Calculated properties

At the PBEsol+D3 level, a 2D sheet of rhombohedral BiSbSeTe2 [#160] (2 layers) (remark: doubtful) shows an IP of 5.1 eV. According to PBE, rhombohedral ordered Zn0.5Hg0.5S0.5Te0.5 (11-20) [#160] (6.5 Å film) has an IP of 5.5 eV.